PH4Br in P4/nmm, No. 129
functional: r2SCAN+rVV10
volume: 12.7 Å3/atom